DFT-HSE06 gives a Si vacancy with added 2 H near the interface of HfO2/SiO2 on Si(001) (3.0 Å into the Si from interface 1, the upper (001) face of Si against SiO2) (remark: one site in one model; shallow levels aren't counted) an energetically favored charge state with EF at the VBM of silicon of 0.00 e and a most stable charge state for a Fermi level at the Si conduction-band edge of -1 e.